Calculated properties

compound, space group, system, functional, electronic DOS in a window of about ±0.4 eV centered on the Fermi energy [states/eV per atom]
trigonal SnPt3S4Se4, P3m1, at p = 0.5 GPa, GGA-PBEsol, 0.147